DFT results

gas-phase reaction Cu(hfac)2(NCMe) → Cu(hfac)2 + MeCN, NCMe: acetonitrile, hfac: hexafluoroacetylacetonato | PBE0-D3(BJ) | r(Cu-N), leaving ligand, reactant geometry 2.418 Å | Σ(Wiberg-Mayer bond orders) to the leaving ligand 0.09 | relaxed bond stiffness (inverse compliance) of the bond being cleaved 17 N/m | q_Bader(LG), reactant (LG = leaving group) 0.04 e | bond snapping energy (electronic, unrelaxed fragments) 52 kJ mol⁻¹
gas-phase reaction Cu(nacnac)2 → Cu(nacnac) + nacnac, nacnac: N,N'-dimethyl-2,4-pentanediiminato | PBE0-D3(BJ) | r(Cu-N), leaving ligand, reactant geometry 1.953 Å | Σ(Wiberg-Mayer bond orders) to the leaving ligand 0.65 | q_Bader(LG), reactant (LG = leaving group) -0.54 e | bond snapping energy (electronic, unrelaxed fragments) 365 kJ mol⁻¹
gas-phase reaction CuCl(NCMe) → CuCl + MeCN, NCMe: acetonitrile | PBE0-D3(BJ) | r(Cu-N), leaving ligand, reactant geometry 1.811 Å | Σ(Wiberg-Mayer bond orders) to the leaving ligand 0.38 | relaxed bond stiffness (inverse compliance) of the bond being cleaved 211 N/m | q_Bader(LG), reactant (LG = leaving group) 0.04 e | bond snapping energy (electronic, unrelaxed fragments) 179 kJ mol⁻¹